Compound  Symmetry  Case  Method  Remark  Result
Zr2GaSe3S  C2/m  -  PET-OMat-S (machine-learned potential)  -  vt (polycrystal) 2.052 km/s; ΘD (elastic) 228.4 K
Mg2Cd3Te5  No. 5  (100)-oriented surface, film thickness 10.2 Å  HSE03  -  electron affinity χ 3.91 eV
MgZrZn2  -  thin (110)-oriented layer, ≈9 Å thick, Mg → In substitution at the outermost Mg sites  GGA-PBEsol  -  mean nearest-neighbour distance 2.805 Å; distance between the outermost atomic planes 7.122 Å; nearest-neighbour distance from a substitution site to the rest of the slab 2.819 Å
KGa3  No. 22  Ge substitutional on Ga (Ge_Ga) (4-fold site), substituted fraction x = 1/18  r²SCAN  -  theoretical largest eigenvalue gap in the neighborhood of the Fermi level 0.370 eV; theoretical electronic gap between occupied and empty levels 0.000 eV
Li2Al2SeTe3  No. 5  -  GGA-PBEsol  -  ΘD (elastic) 201.5 K
Co5Sb4  No. 87  -  SevenNet-l3i5 (machine-learned potential)  -  Voigt–Reuss–Hill shear modulus 26.34 GPa; modulus of elasticity (Hill average) 71.81 GPa; second-order elastic constant C11 112.0 GPa; second-order elastic constant C12 77.30 GPa; second-order elastic constant C13 76.24 GPa; second-order elastic constant C33 104.5 GPa
Ni3Cu  No. 123  (110)-oriented surface, film thickness 5.2 Å  vdW-DF-cx  doubtful: it includes the strain energy of another functional's geometry  γ_surf 2.85 J/m2
Ba4SrAu5  No. 123  -  PET-MAD-S 1.6 (machine-learned potential)  -  lowest ω_opt(Γ) (< 0 if imaginary) 25.11 cm⁻¹
CsScMnBr6  P312  -  r²SCAN  -  largest local spin magnetic moment μ_spin 4.610 Bohr magnetons
Sc2ZrGa2  No. 127  -  GGA-PBEsol  -  electronic density of states near the Fermi level (within about 0.2 eV) 1.168 states/eV per atom; Voigt–Reuss–Hill shear modulus 50.47 GPa; modulus of elasticity (Hill average) 128.0 GPa; second-order elastic constant C11 165.0 GPa; second-order elastic constant C12 61.84 GPa; second-order elastic constant C13 66.37 GPa
BaLaNO  Pca21  (100) surface, 3.7 Å film  r²SCAN  -  VBM depth below vacuum 2.07 eV
Mg4NbPd5  No. 123  (101)-oriented surface, film thickness 8.7 Å  HSEsol  -  theoretical bandgap 0.00 eV
Sc8P2As2BiSb3  No. 12  -  PET-OMat-S (machine-learned potential)  -  Voigt–Reuss–Hill shear modulus 38.35 GPa; modulus of elasticity (Hill average) 98.30 GPa; largest normal-mode wavenumber at the simulation cell's Brillouin-zone center 285.1 cm⁻¹; enthalpy of mixing ΔH_mix from the Imma end members Sc4PAsBi2 and Sc4PAsSb2 -5.428 meV/atom; Poisson's ratio (Voigt–Reuss–Hill average) 0.282; isotropic aggregate VP 4.913 km/s
CdZn5S5Se  No. 8  -  HISS  -  theoretical largest eigenvalue gap in the neighborhood of the Fermi level 2.950 eV; theoretical electronic gap between occupied and empty levels 2.950 eV
Cd2Zn6S5Se3  No. 156  neutral interstitial Zn (Zn_i), 48-atom simulation cell, with respect to the elemental phases  r2SCAN+rVV10  doubtful: the cells may differ in a second way, such as a distortion that only some of them made, so their differences needn't come from the stated change  defect formation energy 2.72 eV
In5As2Sb3  No. 12  neutral antisite Sb on the In sublattice (Sb_In) (site 3 of 3), supercell size: 30 atoms  r²SCAN  -  electronic density of states near the Fermi level (within about 0.4 eV) 0.474 states/eV per atom
MgCdI4  P2/m  -  rev-vdW-DF2  -  electron effective mass m* 0.38 m0
MgCu2O4  Imma  neutral O vacancy (next to 3 Cu and 1 Mg), 28-atom cell  r²SCAN  doubtful  electronic density of states near the Fermi level (within about 0.4 eV) 0.382 states/eV per atom; DOS spin polarization near EF -69.22 %; net μ_spin per cell 2.027 Bohr magnetons; largest local spin magnetic moment μ_spin 0.785 Bohr magnetons
In2Al4AsSb5  No. 1  Zn substitutional on In (Zn_In) (next to 1 As and 3 Sb), substituted fraction x = 1/4  r²SCAN  doubtful  ΔE_sub 0.52 eV
TaWMo3  No. 107  Zr substitutional on W (Zr_W), substituted fraction x = 1/5  MS0  -  electronic density of states near the Fermi level (within about 0.4 eV) 0.446 states/eV per atom
Hf2Zr7  P-62m  Nb substituting for Zr (11-fold site), 1 in 21  r²SCAN  -  electronic density of states near the Fermi level (within about 0.4 eV) 1.071 states/eV per atom
CsK3Au2Sb2  No. 6  neutral vacant Cs site (Va_Cs), supercell size: 32 atoms  GGA-PBEsol  doubtful: the moment doesn't fit the electron count, so bands are partly filled on this k-mesh  theoretical largest eigenvalue gap in the neighborhood of the Fermi level 0.782 eV; theoretical electronic gap between occupied and empty levels 0.000 eV
Ta3NbP4  No. 44  (100)-oriented surface, film thickness 8.2 Å  r²SCAN  -  electronic density of states near the Fermi level (within about 0.2 eV) 0.411 states/eV per atom
Tl2ZrSe3  P21/m  (010) surface, 8.0 Å film  r2SCAN+rVV10  -  electron affinity χ 3.47 eV
AgCuS  No. 63  neutral antisite Cu on the Ag sublattice (Cu_Ag), 24-atom simulation cell, with respect to the elemental phases  PET-OMAD-S (machine-learned potential)  -  defect formation energy 0.03 eV
Ti5NbC2N4  No. 156  neutral vacant C site (Va_C) (site 1 of 2), supercell size: 48 atoms  r²SCAN  doubtful: the cells may differ in a second way, such as a distortion that only some of them made, so their differences needn't come from the stated change  electronic density of states near the Fermi level (within about 0.4 eV) 0.354 states/eV per atom
Ti2NbPd8  C2/m  (001) surface, 12.0 Å film  GGA-PBEsol  -  workfunction 4.13 eV
Si2CGe  No. 12  -  GGA-PBEsol  -  electronic density of states near the Fermi level (within about 0.2 eV) 0.119 states/eV per atom
Ti3NbCo4Si4  No. 6  -  HSE  -  formation enthalpy -0.17 eV per atom
Ta2Ru3  No. 139  -  r²SCAN  -  unit-cell parameter a 3.168 Å; c lattice constant 15.61 Å
Pb3S2Br2  No. 12  (001)-oriented surface, film thickness 7.6 Å  MS-PBEl  -  VBM depth below vacuum 5.57 eV
CaMnF6  No. 12  (100)-oriented surface, film thickness 7.8 Å  HSE  -  VBM depth below vacuum 10.81 eV